First-principles data

- wet-etch reaction in which aqueous F⁻ breaks the Si-Si bond of silicon modeled as a Si(OH)3-SiH2SiH3 cluster, microsolvated by 3 extra waters, 1 mol/L etchant, associative route: PBE0-D3(BJ)/SMD//B3LYP-D4 (remark: this method missed its lab check; the change with temperature is unreliable) log10(k_Eyring/s⁻¹) per bond at 80 °C with 1 mol/L etchant 4.6
- aqueous cleavage of the Ti-N bond of Ti(OOH)(OH)2-NHTi(OH)3 (a cluster model of titanium nitride in peroxide) by acid hydrolysis with H3O⁺, with 3 extra water molecules treated explicitly, 1 mol L⁻¹ etchant, via hydrolysis: ωB97M-V/C-PCM//B3LYP-D4 (remark: this method missed its lab check; the change with temperature is unreliable; the metal has fewer neighbors than in many solids, so may react far more easily than its film; the metal may hold too few waters; ωB97M-V's barriers on metals are below measured ones; forms with a further bridge, which can be much lower, were left out) log10(k_Eyring/s⁻¹) per bond at 80 °C with 1 mol/L etchant 10.5, log10(k_Eyring/s⁻¹) per bond at 160 °C with 1 mol/L etchant 11.0
- Si-O bond-breaking step in wet etching of a silylated oxide or low-k film by aqueous OH⁻ (cluster model Si(C2H5)(CH3)2-OSiH3), microsolvated by 3 extra waters, 1 mol/L etchant, associative route: PBE0-D3(BJ)/SMD//B3LYP-D4 (remark: this method missed its lab check; the change with temperature is unreliable) log10(k_Eyring/s⁻¹) per bond at 80 °C with 1 mol/L etchant -0.5
- Si–N bond cleavage in Si(CH3)(OH)2-NHSiH3 (SiCN cluster model) by OH⁻ and N(CH3)4⁺ in aqueous solution, associative route in 1 M pre-associated etchant with 3 extra explicit solvent waters: LC-ωPBE-D3(BJ)/SMD//B3LYP-D4 (remark: this method missed its lab check; the change with temperature is unreliable; ωB97M-V's Si-N barriers are far below those from measured etch rates) log10 of the Eyring rate constant per bond (s⁻¹) at 80 °C and 1 M preassociated etchant 1.3